Calculated properties

crystal	symmetry	method	wave-like tunneling fraction of the lattice thermal conductivity at room temperature from the Boltzmann transport equation with r2SCAN [%]	ratio of κ$_L$ in the most conductive direction to that in the least conductive at room temperature (Boltzmann transport, r²SCAN)	r2SCAN BTE phonon thermal conductivity κ$_{ph}$ in the direction of poorest heat conduction at room temperature [W/(m·K)]	average frequency-normalised phonon linewidth at room temperature (Boltzmann transport, r2SCAN) [%]	r2SCAN direction-averaged lattice thermal conductivity κ$_L$ at room temperature [W/(m·K)]
In3AlN4	Cm	Boltzmann equation in r2SCAN	0.09	1.30	52.11	0.38	58.64